Simulation summary

Q: What does PET-MAD-S 1.6 (machine-learned potential) give for an Al(Zn) center in SrMgZn [P6̄m2, no. 187] (1-in-12 replacement)?
A: The ΔE_sub is -0.01 eV.